DFT results

According to HISS, sodium substituting for gallium in zinc-blende GaAs (M_tot = 0 μ_B at q = 0, M_tot = 1 μ_B at q = -1) (remark: the spin is unsure; may be a broken-symmetry spin state; other motions may carry the capture; from an extrapolated curve; such barriers missed their lab check, and real ones can be far lower) has a nonradiative electron capture barrier in the Marcus approximation, charge state 0 before capture of 1.03 eV.

According to RPBE, W diffusion along the coincidence interface of Mo(110) with β-Si3N4(0001) (matched at 15:2 surface cells, rotated by 19.5°, Si3N4 strained by 3.6% and 1.5%) (remark: the same calculation in r2SCAN missed its lab check; an idealized interface) has an E_seg relative to the most stable bulk Mo site (negative = bound) of -0.03 eV.

At the HSE06 hybrid DFT level, germanium substituting for cadmium in zinc-blende CdTe (M_tot = 1 μ_B at q = +1, M_tot = 0 μ_B at q = 0) (remark: such energies were too low in their lab check) shows a vertical emission energy for radiative capture of an electron by the defect in charge state +1 of 0.49 eV, a vertical photoionisation energy for electron release from charge state 0 of 1.06 eV, a photon energy of vertical emission on hole capture at charge 0, if radiative of 0.45 eV and a vertical hole photoionization energy of the defect in charge state +1 of 1.03 eV.

At the r2SCAN on PBEsol geometries level, randomly placed Ta atoms on Ti sites in TiSi2 (Fddd) (Ti-site fraction 9%, overall site fraction 2.9/100) shows an electronic density of states at the Fermi energy, N(E_F) of 0.32 states/(eV atom).

According to DFT (PBEsol), the band of the Mo-O stretch of O bonded to two Co and Mo (one mode per cell) at the reacting site after the step MoO2Cl2 → MoO2Cl* + Cl* on bare Co(0001) surface (computational cell 0.8 nm² in area) (remark: not checked against measurements; the product may have lower forms) has an IR intensity per cell with the field normal to the surface of 0.1 km/mol.

At the rev-vdW-DF2 level, the reaction SiHCl3* → SiHCl2* + Cl* on Si-terminated IrSi(011) (axes b < a < c) precovered with 3.8 PF3 per nm² (slab area 1.57 × 10⁻¹⁴ cm² per cell) (remark: this method missed its lab check on clean surfaces' barriers; a lower path, on which other bonds change too, may exist; the clean surface's value is doubtful) shows a change in transition-state energy from the clean surface, with both energies relative to the gas of 1.25 eV.

At the HSE06 ΔSCF on r2SCAN+rVV10 geometries level, a C atom (in C7H11NZr; bonded to H, 2 C and Zr; one of 5 alike) of the adsorbed product of the step O-H* + O-Zr(C5H5)(NMe2)2* → (O)2Zr(C5H5)(NMe2)* + HNMe2 (earlier: ZrCp(NMe2)3 binds at O-H and loses NMe2 as HNMe2) on hydroxyl-terminated α-Al2O3(0001) at a bridging OH coverage of 15.3 nm⁻² (coverage = 0.73/nm2) (remark: its lab check passed, but had no case like this; the product may have lower forms) shows a C 1s BE (vs. E_vac of the adsorbate-free surface, one-point calibration to experiment) of 288.58 eV.

At the r2SCAN meta-GGA level, a free-standing 0.71 nm thick (111) film of Au (Fm-3m) (3 atomic layers thick, top surface covered by an ordered oxygen overlayer at 6.8 atoms nm⁻², T = 300 K, current ∥ [10-1]) (remark: not checked against measurements; partly reconstructed from the ideal cut; the adsorbed layer is unstable against desorbing as molecules) shows a width-normalized ballistic conductance at ΔE_F = -0.2 eV of 4.51 G₀/nm, a width-normalized ballistic conductance at ΔE_F = -0.1 eV of 4.68 G₀/nm, a width-normalized ballistic conductance at ΔE_F = +0.1 eV of 4.45 G₀/nm and a width-normalized ballistic conductance at ΔE_F = +0.2 eV of 4.42 G₀/nm.